Calculated properties

Calculations on the hydrogen interstitial ($\mathrm{H_{i}}$) in Hf$_2$Ti$_5$Al$_{13}$ (space group No. 47) with r2SCAN yield a binding energy of one added H atom of 0.03 eV, a volume that one added H atom takes up of 1.0 Å³ and a change of the cell's net moment with one H atom added of 0.00 μB.